Compound	Case	Method	Remark	Result
m-hafnium oxide	Sn_{Hf}-V_{O} complex, oxygen site having 3 hafnium neighbours, mean distance 2.08 Å, excess of spin-up over spin-down worth 0 μB at charge +2 and 1 μB at charge +1, charge +2 relaxed to a metastable form	HSE06	one charge is never the lowest (negative U); the host also self-traps holes; such energies were too low in their lab check	vertical emission energy if radiative (hole capture at charge +1) 1.71 eV; vertical photoionization energy (hole release from charge +2) 4.64 eV
beta-silicon nitride	Rh_{Si}, net magnetization 1 μB (q = 0), 2 μB (q = -1)	HSE06	such energies were too low in their lab check	vertical emission energy if radiative (electron capture at charge 0) 2.90 eV; vertical photoionization energy (electron release from charge -1) 4.34 eV; vertical emission energy if radiative (hole capture at charge -1) 1.43 eV; vertical photoionization energy (hole release from charge 0) 2.86 eV